Computed values

Compound; Space group; System; Method; Remark; Result
tetragonal InMn2Rh3; No. 123; -; DFT-LDA; -; "DOS within ~0.2 eV of EF 0.682 states/eV per atom; spin polarization near EF 70.61 %; maximum local spin moment 3.356 μB"
tetragonal CdCo2AsP; No. 107; -; AM05; doubtful: it includes the strain energy of another functional's geometry; heat of formation -0.2 eV atom⁻¹
FeCoPtNi; Pmmm; +0.5% biaxial strain in the (001) plane; GGA-PBEsol; -; "distance from Fe to its farthest first-shell neighbor 2.578 angstrom; (001) out-of-plane strain -0.514 %"
triclinic C8H26Al2N4; No. 2; (001) biaxial strain, ε = +1%; rVV10; -; calculated direct gap Eg,dir 3.595 eV
tetragonal CdHgO2; No. 129; -; SOGGA; -; heat of formation -0.6 eV atom⁻¹
orthorhombic Pd5AuCu8; No. 38; under 2.5 GPa pressure; optB88-vdW; -; atomic volume 13 Å³/atom
trigonal Ba2I3Br; No. 164; -; r²SCAN; -; atomic volume 40 Å³/atom
monoclinic TiAlMo12; No. 10; under 3 GPa pressure; r²SCAN; -; "distance from Mo to its farthest first-shell neighbor 3.159 angstrom; volumetric strain -1.192 %"
rhombohedral KFeO3; No. 148; -; r²SCAN; -; heat of formation -1.5 eV atom⁻¹
Zr2W2N3; C2/m; -; HSE; -; DOS within ~0.2 eV of EF 0.188 states/eV per atom
monoclinic In3GaPSb3; No. 6; -; HSE12s; -; calculated direct gap Eg,dir 0.309 eV
triclinic C10H2F4O2Te; No. 2; -; r2SCAN+D3(BJ); -; atomic volume 12 Å³/atom